DFT results

At the PET-MAD-S 1.6 (machine-learned potential) level, the (010) surface of MgSb2 (P21/m) (4.0 Å film) shows an E_surf of 0.30 J/m².
According to DFT (PBEsol), VTaTeSe7 (No. 1) (remark: doubtful: it includes the strain energy of another functional's geometry) has an E_mix (ref. TaVTe8 and TaVSe8, both P422) of 1.004 meV atom⁻¹.
According to DFT (PBEsol), a sheet of TaMo3Se8 has a work function Φ of 5.37 eV.
At the PET-OMat-S (machine-learned potential) level, Ga3Ta2 (No. 83) shows a c44 of 67.83 GPa.